DFT results

[rev-vdW-DF2] free-standing 2H-MoS₂ monolayer with an adsorbed C atom: thermodynamically stable charge state with the Fermi level at mid-gap = 0.00 e